First-principles data

At the HSE06 ΔSCF on r2SCAN+rVV10 geometries level, a surface O atom (bonded to 3 La, and to Si of the adsorbate; 0.1 Å below the adsorbate-free surface's top heavy atom) beside reacted SiH2I2 (split into H2ISi (on O) and I (on La)) on hydroxylated hexagonal La2O3(0001) with a surface OH concentration of 10.0 × 10¹⁴ cm⁻² (areal coverage of 0.83 per square nanometer) (remark: its lab check passed, but had no case like this; one of several forms of this termination; the surface is metastable, as it has a lower form; other products may be lower; a little less sure, as it converged slowly) shows a core-level O 1s binding energy (from the vacuum level of the adsorbate-free surface, calibrated to one measured line) of 533.85 eV.